DFT results

Calculations on boron-doped wurtzite GaN (4.17% of cation sites) (zero pressure, one Ga46B2N48 SQS) with HSE06 (remark: not checked against measurements) yield a lattice constant a of 3.158 Å and a lattice constant c of 5.136 Å. Calculations on the reaction AlCl3(g) → AlCl2* + Cl* (dissociative adsorption; AlCl2 goes to the N atom and Cl to the Ga atom) at two bonded surface atoms (bare Ga and bare N) on bare (11-20) face of GaN (1.14 nm² supercell) with r2SCAN+rVV10 (remark: so low a frequency is only rough) yield a lower bound on the transition state's imaginary frequency of 99 cm-1. With rev-vdW-DF2//r2SCAN+rVV10, we obtain for Mo(CO)6/a-SiO2 with 4.1 surface OH groups per nm² (molecularly adsorbed at 0.69 per nm²) (remark: the same calculation in r2SCAN+rVV10 missed its lab check; one small patch, and a learned potential made the glass; the surface is metastable, as it has a lower form) an adsorption energy (negative if bound) of -0.64 eV. With PBEsol, we obtain for cubic CaIn (Pm-3m) (r2SCAN-relaxed structure) (remark: the lattice has imaginary phonons at 295 K in one or more functionals) a ballistic conductance per area (across the (001) plane) of 0.514 ×10¹⁵ S/m², a ballistic conductance per area (across the (110) plane) of 0.625 ×10¹⁵ S/m² and a ballistic conductance per area (across the (111) plane) of 0.684 ×10¹⁵ S/m². With DD-PBE0 on HSE06 geometries, we obtain for Tc on Ga's site in InGaZnO4 (P2/m) (Ga and Zn ordered in rows, charge +3, spin 1/2, about Cs symmetry, nucleus: Ga with 5 O at 1.84 to 2.09 Å, 3.44 Å from the atom with the most spin, mean of 2 alike) a quadrupole coupling eQVzz/h of ⁶⁹Ga of 44.3 MHz and a net spin on the atom (in its Voronoi cell) of 0.001 electrons. Calculations on single-layer BN stacked on polar single-layer In2Te3 with the α-In2Se3 structure (√3×√3 on 1×1 cells, rotated by 30°, the polar layer strained to fit, the polar layer's dipole towards BN, which lies on its fourfold side) with rev-vdW-DF2 with spin-orbit coupling (remark: not checked against measurements) yield a valence band maximum relative to the vacuum above (at Γ in the supercell's folded zone) of -4.466 eV, a share of the valence band maximum on layer 1 from the bottom of 100 %, a share of the valence band maximum on layer 2 from the bottom of 0.00 %, a conduction band minimum relative to the vacuum above (at Γ in the supercell's folded zone) of -3.956 eV, a share of the conduction band minimum on layer 1 from the bottom of 99 % and a share of the conduction band minimum on layer 2 from the bottom of 1 %. With rev-vdW-DF2, we obtain for CH3NHCH adsorbate on Si-terminated RhSi(011) with the MnP structure (lattice axes b < a < c) a shortest bond from adsorbate C to surface Si of 1.87 Å, a C-H bond length within the adsorbate of 1.10 Å, a longest C-N bond length within the adsorbate of 1.45 Å and a N-H bond length within the adsorbate of 1.03 Å. With ωB97M-V//ωB97X-D3(BJ), we obtain for the gas-phase dissociation RuFCl⁻ → RuCl + F⁻ (remark: not checked against measurements) a dissociation energy at 0 K of 3.75 eV. With ωB97X-D3(BJ), we obtain for the gas-phase reaction SiCl3(CH2CH2CH3) + Si(OH)(OSiH3)3 → SiCl2(OH)(CH2CH2CH3) + SiCl(OSiH3)3 (second reactant: a molecular model of a lone silanol; surface modeled: silica) a reaction entropy at 298 K and 1 bar of 3.7 J/(mol K) and a zero-point contribution to the reaction enthalpy of -0.4 kJ/mol. Calculations on the reaction Ti(C2H5)Br3* + H* → TiBr3* + C2H6* on Al-terminated Al3Ti(110) with rev-vdW-DF2 (remark: this method missed its lab check) yield an activation barrier from the separately adsorbed reactants of 0.84 eV. With HSE06 on r2SCAN geometries, we obtain for an In atom (neighbours O at 1.95, 2.03, 2.04 and 2.07 Å; nearest metal In at 3.12 Å; 4.68 Å from the defect) at an O vacancy (charge +1; the missing O was bonded to 2 In and 1 Ga; nearest metals Ga at 1.9 Å, In at 2.0 Å, In at 2.7 Å, In at 3.3 Å and In at 3.5 Å) in amorphous InGaO_x (In/Ga = 2/1) (remark: not checked against measurements; a learned potential made the glass; it may ionize in a larger cell; this method's Ga and In couplings were 30 to 70% too small in two measured radicals; the isotropic part lacks core polarization; this form is never the stable one in HSE06) an isotropic ¹¹⁵In hyperfine coupling of 50.0 MHz, a principal ¹¹⁵In hyperfine value (smallest in size) of 48.7 MHz, a principal ¹¹⁵In hyperfine value (middle in size) of 49.2 MHz and a principal ¹¹⁵In hyperfine value (largest in size) of 52.1 MHz. With r2SCAN-D4//ωB97X-D3(BJ), we obtain for the gas-phase DEA reaction TaF5(CO) + e⁻ → TaF4(CO) + F⁻ (remark: not checked against measurements) a thermochemical threshold energy at 0 K of 2.52 eV.